Computed values

* a-InGaZnO (In:Ga:Zn = 1:3:2), Ga atom (bonded to 5 O; to 4 O without the defect; 2.37 Å from the defect) at interstitial H (charge +1; as a hydroxyl; nearest metals Ga at 2.4 Å, Zn at 2.6 Å, In at 3.0 Å, Ga at 3.1 Å and Zn at 3.3 Å): r²SCAN (remark: such values missed their lab check; a learned potential made the glass; the sign means little, as η is near 1) ⁷¹Ga quadrupolar coupling constant C_Q 13.4 MHz, quadrupolar asymmetry parameter ηQ 0.98
* a-InGaZnO (In:Ga:Zn = 3:2:1), Ga atom (bonded to 4 O at 1.86 to 1.91 Å), pristine structure from quench run 5: r²SCAN with semicore states (remark: such values missed their lab check; a learned potential made the glass) ⁷¹Ga quadrupolar coupling constant C_Q 13.8 MHz
* a-InGaZnO (In:Ga:Zn = 2:3:1), Ga atom (neighbours O at 1.81, 1.85, 1.85 and 1.94 Å; nearest metal In at 3.05 Å; 2.7 Å from the defect) at interstitial H (charge +1; as a hydroxyl; nearest metals Ga at 2.5 Å, In at 2.6 Å, Ga at 2.7 Å, In at 2.9 Å and Ga at 2.9 Å): HSE06 on r²SCAN geometries (remark: such values missed their lab check; a learned potential made the glass) ⁷¹Ga quadrupolar coupling constant C_Q 19.7 MHz, quadrupolar asymmetry parameter ηQ 0.49
* a-Ga-Zn-O (cation ratio Ga:Zn = 1:2), Ga atom (bonded to 4 O; 2.87 Å from the defect) at an O vacancy (charge 0; the missing O was bonded to 2 Ga and 1 Zn; nearest metals Zn at 1.5 Å, Ga at 1.9 Å, Ga at 2.4 Å, Ga at 2.9 Å and Zn at 3.2 Å): HSE06 on r²SCAN geometries (remark: such values missed their lab check; a learned potential made the glass; includes a lasting rearrangement of the glass) ⁷¹Ga quadrupolar coupling constant C_Q 9.5 MHz
* a-Ga-Zn-O (cation ratio Ga:Zn = 1:1), Ga atom (bonded to 4 O; 3.04 Å from the defect) at interstitial H (charge -1; as a hydroxyl; nearest metals Zn at 2.4 Å, Zn at 2.5 Å, Ga at 2.6 Å, Zn at 2.7 Å and Ga at 2.9 Å): LAK on r²SCAN geometries (remark: such values missed their lab check; a learned potential made the glass; metals trap two of the electrons) ⁷¹Ga quadrupolar coupling constant C_Q 16.6 MHz
* a-In-Ga-O (cation ratio In:Ga = 1:2), Ga atom (bonded to 5 O; 2.31 Å from the defect) at interstitial H (charge +1; as a hydroxyl; nearest metals Ga at 2.3 Å, In at 2.4 Å, In at 2.6 Å, Ga at 2.7 Å and In at 2.9 Å): LAK on r²SCAN geometries (remark: such values missed their lab check; a learned potential made the glass) ⁷¹Ga quadrupolar coupling constant C_Q -15.3 MHz
* a-InGaZnO (In:Ga:Zn = 1:2:1), Ga atom (with a share of the trapped electrons; neighbours O at 1.90, 1.98 and 2.07 Å; nearest metal Zn at 2.58 Å; 1.57 Å from the defect) at an O vacancy holding one H (charge -1; as H on metal; the missing O was bonded to 1 In, 1 Ga and 1 Zn; nearest metals Ga at 1.6 Å, Zn at 1.7 Å, In at 2.5 Å, Zn at 3.2 Å and Ga at 3.2 Å): r²SCAN (remark: such values missed their lab check; a learned potential made the glass; metals trap two of the electrons, and in HSE06 such forms are almost never as stable as charge +1) ⁷¹Ga quadrupolar coupling constant C_Q -33.2 MHz, quadrupolar asymmetry parameter ηQ 0.62
* a-InGaZnO (In:Ga:Zn = 1:4:1), Ga atom (bonded to 4 O; 3.04 Å from the defect) at interstitial H (charge +1; as a hydroxyl; nearest metals Ga at 2.4 Å, In at 2.7 Å, Ga at 3.0 Å, Zn at 3.1 Å and Ga at 3.4 Å): r²SCAN (remark: such values missed their lab check; a learned potential made the glass) ⁷¹Ga quadrupolar coupling constant C_Q -16.1 MHz, quadrupolar asymmetry parameter ηQ 0.48